- tetragonal Mg-Rh-Al compound MgRh5Al4 (P4/mmm): r2SCAN rhodium 4d occupation number per atom 8.6, occupied Rh 4d band centre relative to EF -3.05 eV, aluminum 3p occupation number per atom 2.1, occupied Al 3p band centre relative to EF -4.44 eV